When ordered In₀.₈Al₀.₂N (space group R3m) is calculated with GGA-PBEsol, the average volume per atom is 14.8 Å³ per atom. We ran r2SCAN+D3(BJ) on SnPbS₄ (tin lead sulfide) (space group P3m1) and found that its crystal density is 5.306 g cm⁻³, its average nearest-neighbour interatomic distance is 2.623 Å, its a-axis length is 3.731 Å, its lattice constant c is 11.79 Å and its ⟨d⟩ from the Pb site to its 6 NNs is 2.658 Å. When WVSn₂S₈ (tungsten vanadium tin sulfide) (space group C2/m) (+1.5% uniaxial strain along [010]) is calculated with GGA-PBEsol, the DOS near EF (about ±0.4 eV) is 0.468 states/eV per atom, the strain energy is 0.287 meV per atom and the uniaxial tensile stress (negative in compression) is 0.441 GPa. When TiCoSi₄ (titanium cobalt silicide) (space group Amm2) is calculated with rSCAN, the DOS near EF (about ±0.2 eV) is 0.536 states/eV per atom. We ran SCAN on ordered Si₀.₅Sn₀.₅ (space group P3m1) and found that its computed smallest direct gap is 0.714 eV. When Be₂YN₂Cl (space group P6̄m2) is calculated with MS2, the average volume per atom is 11.7 Å³ per atom. We ran GGA-PBE on KBiSn2O6 (space group Amm2) (+2% uniaxial strain along [010]) and found that its a-axis length is 8.216 Å, its unit cell dimension b is 5.928 Å, its lattice constant c is 5.897 Å, its crystal density is 6.723 g cm⁻³, its average nearest-neighbour interatomic distance is 2.162 Å and its distance from potassium to the closest atom in its first coordination shell is 2.946 Å. When WTi₄C₅ (tungsten titanium carbide) (space group R3̄m) (-0.75% biaxial strain in the (0001) plane) is calculated with GFN1-xTB (tight binding), the average volume per atom is 9.4 Å³ per atom. We ran rev-vdW-DF2 on Zr₂CN (space group R3̄m) (-1% biaxial strain in the (0001) plane) and found that its DOS near EF (about ±0.2 eV) is 0.255 states/eV per atom and its average Fermi velocity is 8.097 10⁵ m/s. We ran PET-OMAD-S (machine-learned potential) on PbSiGe₂ (space group P3m1) and found that its average volume per atom is 26.0 Å³ per atom. When NbTaTi₂Si₄ (niobium tantalum titanium silicide) (space group Pmmm) is calculated with LDA (VWN), the DOS near EF (about ±0.2 eV) is 0.482 states/eV per atom. We ran PBE+SOC on a 2D sheet of ordered WSe₁.₅Te₀.₅ (remark: doubtful) and found that its IP is 4.91 eV.